Computed values

Al3Ga3S6Te2Se (Cm, No. 8) was studied in optB86b-vdW (remark: doubtful: it includes the strain energy of another functional's geometry), where its enthalpy of mixing ΔH_mix from the Cm end members AlGaS2Se and AlGaS2Te equals 1.361 meV atom⁻¹.